clean Si(100)-p(2×2) with buckled dimers, Si atom (bonded to H and 3 N) of intact adsorbed SiH(NMe2)3, at a coverage of 0.85/nm² / r2SCAN ΔSCF on r2SCAN+rVV10 geometries (remark: its lab check passed, but had no case like this; at best metastable, as a reacted form is lower) / binding energy E_b of the silicon 2p3/2 level with respect to the vacuum level of the surface without adsorbates (calibrated to one measured line) 108.05 eV / ΔBE(Si 2p3/2) vs. the substrate peak 3.81 eV / Si 2p3/2 initial-state shift vs. the substrate line 2.58 eV / relaxation contribution to the Si 2p3/2 chemical shift with respect to the substrate peak 1.23 eV